Computed values

When a C atom (bonded to 3 H and Al, and to Hf of the surface) of intact adsorbed AlMe3 on bare monoclinic HfO2(-111) (coverage 0.76 per nm²) is calculated with PBEsol ΔSCF on r2SCAN+rVV10 geometries (remark: not checked against measurements), the C 1s core-level shift with respect to C bound to 3 H and Al in gaseous TMA is -0.84 eV. We ran HSE06 ΔSCF on r2SCAN+rVV10 geometries on a C atom (in C6H20HfLaN3O2; bonded to 3 H and N; one of 5 alike) of the adsorbed product of the step La-O-H* + Hf(NMe2)4 → La-O-Hf(NMe2)3* + HNMe2 (earlier: LaCp3 binds at O-H and loses Cp as CpH, then H2O replaces the grafted group's Cp with OH, releasing CpH (twice)) on silanol-terminated SiO2 (α-cristobalite, (101) face) with 4.9 single ≡Si–OH sites per nm² (adsorbed at a surface density of 0.61 × 10¹⁴ per cm²) (remark: not checked against measurements; the product may have lower forms) and found that its C 1s core-level shift (CLS) vs. C bonded to 3 H and N in gas-phase TDMAH, averaged over 8 such atoms is 0.21 eV. We ran PBEsol ΔSCF on r2SCAN+rVV10 geometries on a C atom (bonded to O and Co; one of 2 alike) of intact adsorbed CoCp(CO)2 on clean Ge(100)-p(2×2) with buckled dimers (adsorbed at a surface density of 0.78 × 10¹⁴ per cm²) (remark: not checked against measurements; less sure, as electrons probably drifted into a level that the hole pulls down) and found that its core-level C 1s binding-energy shift (relative to C bonded to O and Co in gaseous CoCp(CO)2) is -0.39 eV.